Task: estimate the r2SCAN result for Pt3 Si1 Y4 in Pmm2.
Answer: volume-normalised absorption cross-section of a small spherical particle in water over 400–700 nm 18 μm²/μm³ and volume-normalised absorption cross-section of a small spherical particle in water over 700–1350 nm 6.2 μm²/μm³

Q: What does r2SCAN give for Ag3 Al1 La1 in I4mm?
A: The volume-normalised absorption cross-section of a small spherical particle in water over 400–700 nm is 33 μm²/μm³ and the volume-normalised absorption cross-section of a small spherical particle in water over 700–1350 nm is 4.5 μm²/μm³.

Q: What does r2SCAN give for Pt5Ag in P4/mmm?
A: The volume-normalised absorption cross-section of a small spherical particle in water over 400–700 nm is 13 μm²/μm³ and the volume-normalised absorption cross-section of a small spherical particle in water over 700–1350 nm is 2.3 μm²/μm³.

Task: estimate the r2SCAN result for Ir2 Mo1 Ti3 in P4/mmm.
Answer: volume-normalised absorption cross-section of a small spherical particle in water over 400–700 nm 11 μm²/μm³ and volume-normalised absorption cross-section of a small spherical particle in water over 700–1350 nm 2.9 μm²/μm³

Task: estimate the r2SCAN result for Ru1 Zn3 in Pm$\bar{3}$m.
Answer: volume-normalised absorption cross-section of a small spherical particle in water over 400–700 nm 16 μm²/μm³ and volume-normalised absorption cross-section of a small spherical particle in water over 700–1350 nm 10 μm²/μm³

Q: What does r2SCAN give for P1 Y6 Zn23 in Fm$\bar{3}$m?
A: The volume-normalised absorption cross-section of a small spherical particle in water over 400–700 nm is 13 μm²/μm³ and the volume-normalised absorption cross-section of a small spherical particle in water over 700–1350 nm is 4.3 μm²/μm³.

Q: What does r2SCAN give for δ-AuSn?
A: The volume-normalised absorption cross-section of a small spherical particle in water over 400–700 nm is 11 μm²/μm³ and the volume-normalised absorption cross-section of a small spherical particle in water over 700–1350 nm is 2.5 μm²/μm³.

Task: estimate the r2SCAN result for Ga4 Ni1 Ru2 Sc1 in R$\bar{3}$m.
Answer: volume-normalised absorption cross-section of a small spherical particle in water over 400–700 nm 16 μm²/μm³ and volume-normalised absorption cross-section of a small spherical particle in water over 700–1350 nm 4.5 μm²/μm³

Task: estimate the r2SCAN result for Ag1 Ge1 La4 N1 in Cmcm.
Answer: volume-normalised absorption cross-section of a small spherical particle in water over 400–700 nm 19 μm²/μm³ and volume-normalised absorption cross-section of a small spherical particle in water over 700–1350 nm 5.6 μm²/μm³

Q: What does r2SCAN give for Zr3Zn2Al in Cmmm?
A: The volume-normalised absorption cross-section of a small spherical particle in water over 400–700 nm is 13 μm²/μm³ and the volume-normalised absorption cross-section of a small spherical particle in water over 700–1350 nm is 3.9 μm²/μm³.

Q: What does r2SCAN give for Hf1 Mg3 Sc4 in P4/mmm?
A: The volume-normalised absorption cross-section of a small spherical particle in water over 400–700 nm is 22 μm²/μm³ and the volume-normalised absorption cross-section of a small spherical particle in water over 700–1350 nm is 6.0 μm²/μm³.

Task: estimate the r2SCAN result for Al2 Au10 La1 in Fmmm.
Answer: volume-normalised absorption cross-section of a small spherical particle in water over 400–700 nm 22 μm²/μm³ and volume-normalised absorption cross-section of a small spherical particle in water over 700–1350 nm 3.5 μm²/μm³

Task: estimate the r2SCAN result for HfNb2Zn in P4/mmm.
Answer: volume-normalised absorption cross-section of a small spherical particle in water over 400–700 nm 12 μm²/μm³ and volume-normalised absorption cross-section of a small spherical particle in water over 700–1350 nm 4.3 μm²/μm³

Q: What does r2SCAN give for Al6 Co1 Pd3 in P3m1?
A: The volume-normalised absorption cross-section of a small spherical particle in water over 400–700 nm is 20 μm²/μm³ and the volume-normalised absorption cross-section of a small spherical particle in water over 700–1350 nm is 8.0 μm²/μm³.

Task: estimate the r2SCAN result for Zr2PtGa8 in P4/mmm.
Answer: volume-normalised absorption cross-section of a small spherical particle in water over 400–700 nm 14 μm²/μm³ and volume-normalised absorption cross-section of a small spherical particle in water over 700–1350 nm 3.9 μm²/μm³

Q: What does r2SCAN give for La12 Ni6 Zn1 in Im$\bar{3}$?
A: The volume-normalised absorption cross-section of a small spherical particle in water over 400–700 nm is 19 μm²/μm³ and the volume-normalised absorption cross-section of a small spherical particle in water over 700–1350 nm is 4.3 μm²/μm³.

Task: estimate the r2SCAN result for Al9 Ni2 Sr1 in I4$_{1}$/amd.
Answer: volume-normalised absorption cross-section of a small spherical particle in water over 400–700 nm 12 μm²/μm³ and volume-normalised absorption cross-section of a small spherical particle in water over 700–1350 nm 2.9 μm²/μm³

Task: estimate the r2SCAN result for Mg6Zn5Al in Cmmm.
Answer: volume-normalised absorption cross-section of a small spherical particle in water over 400–700 nm 7.4 μm²/μm³ and volume-normalised absorption cross-section of a small spherical particle in water over 700–1350 nm 1.0 μm²/μm³

Q: What does r2SCAN give for La3B4 in Immm?
A: The volume-normalised absorption cross-section of a small spherical particle in water over 400–700 nm is 20 μm²/μm³ and the volume-normalised absorption cross-section of a small spherical particle in water over 700–1350 nm is 7.6 μm²/μm³.

Q: What does r2SCAN give for Ca2 Cu1 Rh1 Sn4 in Amm2?
A: The volume-normalised absorption cross-section of a small spherical particle in water over 400–700 nm is 15 μm²/μm³ and the volume-normalised absorption cross-section of a small spherical particle in water over 700–1350 nm is 6.7 μm²/μm³.

Q: What does r2SCAN give for Y2Ga2Ge in C2/m?
A: The volume-normalised absorption cross-section of a small spherical particle in water over 400–700 nm is 14 μm²/μm³ and the volume-normalised absorption cross-section of a small spherical particle in water over 700–1350 nm is 6.4 μm²/μm³.

Task: estimate the r2SCAN result for La2 Mg1 Pt4 Sb3 in P$\bar{4}$m2.
Answer: volume-normalised absorption cross-section of a small spherical particle in water over 400–700 nm 17 μm²/μm³ and volume-normalised absorption cross-section of a small spherical particle in water over 700–1350 nm 8.0 μm²/μm³

Q: What does r2SCAN give for Si2 Y3 Zn3 in Cmcm?
A: The volume-normalised absorption cross-section of a small spherical particle in water over 400–700 nm is 19 μm²/μm³ and the volume-normalised absorption cross-section of a small spherical particle in water over 700–1350 nm is 6.3 μm²/μm³.

Q: What does r2SCAN give for Al8 Cu1 Y2 in P4/mmm?
A: The volume-normalised absorption cross-section of a small spherical particle in water over 400–700 nm is 9.4 μm²/μm³ and the volume-normalised absorption cross-section of a small spherical particle in water over 700–1350 nm is 5.5 μm²/μm³.